ScGa₄AlSb₆ [No. 156] by GGA-PBEsol -> lowest optical phonon at the zone centre (negative if imaginary) 10.84 cm⁻¹
RbMgAuSe₂ [No. 67], in the RbMgAuTe₂ lattice by HISS+SOC -> computed smallest direct gap 2.973 eV
Sr2TiSnO6 [C2/m] by HSE06+BSE -> binding energy of the lowest direct exciton 0.687 eV, refractive index at 589 nm with excitons 2.257
InCuHgSiS₄ [No. 82] by r²SCAN -> density 5.135 g/cm³, mean distance to the nearest neighbour 2.336 Å, lattice constant a 6.451 Å, lattice constant c 8.318 Å, mean distance from the In site to its 4 nearest neighbours 2.663 Å
Cr4SeS7 [Cm] by TASK -> hole mass (harmonic mean over directions) 1.681 m_e
FeTaO₄ [No. 119] by HSE06 -> net magnetic moment 0.00 μB per atom
LaIn2Al2 [I4/mmm] by GGA-PBEsol -> formation energy -0.26 eV per atom
V₂Pb [No. 139] by r²SCAN (remark: without LO-TO splitting) -> highest zone-center phonon frequency 250 cm⁻¹